Simulation summary

When oxygen interstitial close to the amorphous HfO2/amorphous InGaZnO4 interface (depth of 4.5 Å in amorphous InGaZnO4 from interface 2, 2 O neighbor(s) in charge state +2, 1 In and 2 Zn neighbor(s) in charge state -2) is calculated with HSE06 (remark: one site in one model; the defect moves or rebonds away from this site; not converged with the cell's size; its depth differs with its charge; this method missed its lab check), the effective correlation energy U (negative for negative-U behavior), charge state -1 is -0.12 eV.
When interstitial C near the polar-face SiO2/4H-SiC interfaces, model 3 (0.9 Å into the amorphous SiO2 from interface 1, the Si face, (0001), of 4H-SiC against SiO2, bonded to 1 C + 1 H at charge +2, bonded to 1 C + 1 H + 1 Si at charge -2) is calculated with r2SCAN (remark: one site in one model; the defect moves or rebonds away from this site; the same calculation in HSE06 missed its lab check), the effective correlation energy U (negative for negative-U behavior), charge state +1 is 0.58 eV, the effective correlation energy U (negative for negative-U behavior), charge state 0 is 2.36 eV and the effective correlation energy U (negative for negative-U behavior), charge state -1 is 0.38 eV.
When interstitial N near the interface of amorphous Al2O3 on amorphous InGa3Zn2O8 (0.7 Å into the amorphous InGa3Zn2O8 from interface 2, bonded to 1 In + 2 O at charge +3, bonded to 1 Ga + 1 O + 2 Zn at charge -1) is calculated with HISS (remark: one site in one model; includes a wider rearrangement of the stack; the same calculation in HSE06 missed its lab check), the effective correlation energy U (negative for negative-U behavior), charge state +1 is 0.27 eV and the effective correlation energy U (negative for negative-U behavior), charge state 0 is 0.91 eV.
We ran r2SCAN on N_Si near the SiO2/Si(001) interface (Si side of interface 1, 8.9 Å in, site bound to 4 Si) (remark: one site in one model; the same calculation in HSE06 missed its lab check) and found that its effective correlation energy U (negative for negative-U behavior), charge state 0 is 0.57 eV.
We ran HISS on interstitial H near the SiO2/Al0.25Ga0.75N interfaces on both polar faces (3.4 Å into the Al0.25Ga0.75N from interface 1, the metal face, (0001), of Al0.25Ga0.75N against SiO2, bonded to 1 N at charge +1, bonded to 2 Al + 1 Ga at charge -1) (remark: one site in one model; the H stays a proton, with its electrons on the stack's own atoms; its depth differs with its charge; the same calculation in HSE06 missed its lab check) and found that its effective correlation energy U (negative for negative-U behavior), charge state 0 is -1.22 eV.
When N_O near the a-HfO2/a-In3GaZn2O8 interface (distance to interface 1 = 0.5 Å, in a-In3GaZn2O8, nearest neighbors 1 × Ga, 1 × Hf, 1 × Zn) is calculated with HSE06 (remark: one site in one model; includes a wider rearrangement of the stack; not converged with the cell's size; this method missed its lab check), the effective correlation energy U (negative for negative-U behavior), charge state +2 is -0.11 eV and the effective correlation energy U (negative for negative-U behavior), charge state +1 is -0.27 eV.
We ran r2SCAN on oxygen interstitial close to the amorphous HfO2/amorphous InGa3Zn2O8 interface (3.1 Å deep in the a-HfO2 layer measured from interface 1, with bonds to 1 Hf and 2 O when charged +2, and to 4 Hf when charged -2) (remark: one site in one model; includes a wider rearrangement of the stack; the defect moves or rebonds away from this site; not converged with the cell's size; its depth differs with its charge; the same calculation in HSE06 missed its lab check) and found that its effective correlation energy U (negative for negative-U behavior), charge state 0 is 0.40 eV and its effective correlation energy U (negative for negative-U behavior), charge state -1 is -0.12 eV.